r2SCAN+rVV10 shifted to the HSE06 gap run on C7H2F4N2O [P21/c] finished: photon energy hν at the 1 per micron onset of direct absorption = 5.22 eV, computed onset energy in excess of the band gap E_g = 0.47 eV, photon energy hν at the 10 per micron onset of direct absorption = 5.25 eV, α at 589 nm (direct transitions only) = 0.00 per μm, ideal solar cell efficiency η (thickness L = 0.5 μm, direct absorption) = 0.0 %
r2SCAN+rVV10 run on C15H10N2OS [P-1] finished: electron effective mass m_e* at 4° to [1−10] = 2.5 mₑ, electron effective mass m_e* at 14° to [110] = 5.5 mₑ, m_e* at 11° from the ab-plane normal = 16 mₑ
r²SCAN run on Al6AuSi4Tb2 [R-3m] finished: Tb 5d partial density of states at the Fermi level per eV per Tb atom = 0.53, Au 5d partial density of states at the Fermi level per eV per Au atom = 0.023, Al 3p partial density of states at the Fermi level per eV per Al atom = 0.12, Si 3p partial density of states at the Fermi level per eV per Si atom = 0.11
r²SCAN run on O8PaRbV2 [P-3m1] finished: V_zz at the Rb nucleus = -1.99 ×10²¹ V/m², quadrupole asymmetry parameter for rubidium = 0.00, magnitude of C_Q(Rb) = 6.43 MHz, highest ν_NQR(Rb) = 3.21 MHz, V_zz at the Pa nucleus = -23.5 ×10²¹ V/m², quadrupole asymmetry parameter for protactinium = 0.00